We ran WC on B$_2$AsSb in R3m, #160 and found that its computed lowest direct bandgap is 1.472 eV.
We ran HSE06+D3 on ZrAs$_2$O$_6$F$_2$ in P$\bar{3}$m1, #164 (at 4 GPa) and found that its computed lowest direct bandgap is 5.702 eV.
When AlIn$_4$P$_4$As in Imm2, #44 (+3% biaxial strain in (010), no Poisson relaxation) is calculated with TASK, the computed lowest direct bandgap is 1.512 eV.
We ran HSE06 hybrid DFT on the zirconium ruthenium selenide ZrRuSe in F$\bar{4}$3m, #216 and found that its computed lowest direct bandgap is 0.662 eV.
When the cadmium zinc oxide Cd$_2$Zn$_3$O$_5$ in Cm, #8 (+2.4% [100] uniaxial strain, lateral dimensions fixed) is calculated with DD-RSH-CAM, the computed lowest direct bandgap is 2.367 eV. When Cd0.4Zn0.6O (alloy, wurtzite, P63mc) is measured, the optical gap is 2.95 eV (direct, electrodeposited polycrystalline film, optical transmission).
When ZrSrP$_2$O$_8$ in C2/m, #12 (using the SrZrAs$_2$O$_8$ cell parameters) is calculated with PBE0+SOC, the computed lowest direct bandgap is 6.443 eV.
We ran DFT (PBEsol) on Ag$_2$LiSbS$_4$ in I$\bar{4}$, #82 (+1% [110] uniaxial strain, lateral dimensions fixed) and found that its computed lowest direct bandgap is 0.596 eV.
When SnCdSiO$_5$ in C2/c, #15 (-2.4% axial strain in the [001] direction) is calculated with HSE06 hybrid DFT, the computed lowest direct bandgap is 4.297 eV.
When Al$_4$Se$_3$S$_3$ in Cm, #8 (-1% axial strain in the [001] direction) is calculated with GW (G₀W₀@r2SCAN), the computed lowest direct bandgap is 2.747 eV.
When chalcopyrite InAgSe$_2$ in I$\bar{4}$2d, #122 (biaxial ε$_∥$ = +1%, (110) plane) is calculated with r2SCAN meta-GGA, the computed lowest direct bandgap is 0.392 eV. When unstrained InAgSe2 (chalcopyrite, I-42d) is measured, the band gap is 1.24 eV (direct).
We ran M05 on the cesium strontium aluminum iodide CsSrAlI$_6$ in P312, #149 and found that its computed lowest direct bandgap is 4.321 eV.
We ran DFT-LDA on AlInGa2As3Sb in Amm2 (+4.5% biaxial strain in the (001) plane) (remark: doubtful: the gap is so narrow that the bands may be crossed or inverted) and found that its computed lowest direct bandgap is 0.128 eV.
We ran HSE06@PBE on Al$_2$GaAs$_2$Sb in I$\bar{4}$m2, #119 and found that its computed lowest direct bandgap is 1.678 eV.
We ran QSGW on Ga$_3$BP$_4$ in P$\bar{4}$m2, #115 and found that its computed lowest direct bandgap is 1.725 eV.
When the cesium strontium indium bromide CsSrInBr$_6$ in P312, #149 (using the CsSrInCl$_6$ cell parameters) is calculated with LC-ωPBE+SOC, the computed lowest direct bandgap is 9.177 eV.
We ran DFT-LDA on K$_2$AsF$_5$ in I4mm, #107 and found that its computed lowest direct bandgap is 5.254 eV.
When Cu$_2$Rb$_2$SSe in Amm2, #38 is calculated with DFT (PBEsol), the computed lowest direct bandgap is 1.483 eV.
We ran HSE06 hybrid DFT on SnPbSSe in R3m, #160 (at 2 GPa) (remark: doubtful: the gap is so narrow that the bands may be crossed or inverted) and found that its computed lowest direct bandgap is 0.128 eV.
When the beryllium copper tin telluride BeCu$_2$SnTe$_4$ in I$\bar{4}$, #82 (-2.4% axial strain in the [100] direction) is calculated with HSE06 hybrid DFT, the computed lowest direct bandgap is 1.024 eV, the elastic strain energy is 2.349 meV per atom and the uniaxial normal stress (compression negative) is -1.131 GPa.
When LuHOSe in P2$_1$/m, #11 is calculated with r2SCAN+D3(BJ), the computed lowest direct bandgap is 3.228 eV.
We ran r2SCAN meta-GGA on the thallium scandium sulfide TlScS$_2$ in P6$_3$/mmc, #194 and found that its computed lowest direct bandgap is 2.004 eV.
We ran BEEF-vdW on ScTaO4 in C2/m and found that its computed lowest direct bandgap is 4.160 eV.
When C2HgN2S2 in C2/m (at 1.5 GPa) is calculated with DD-RSH-CAM, the computed lowest direct bandgap is 4.595 eV.
We ran optB86b-vdW on Zn$_4$MgS$_4$Se in R3m, #160 (+3% biaxial strain in (0001), no Poisson relaxation) and found that its computed lowest direct bandgap is 1.444 eV.